Formula  Theory  Remark  Activation energy (Ea) relative to the adsorbed reactant state [eV]
surface reaction CH2N_ads → CH2_ads + N_ads on single-crystal W(110)  rev-vdW-DF2  this method missed its lab check  0.92